DFT results

With hybrid DFT (HSE06), we obtain for ordered AlTe₀.₅Se₀.₅ [P-6m2, no. 187] (+3% shear, axes [11-20] and [0001]) a calculated smallest direct gap of 2.026 eV.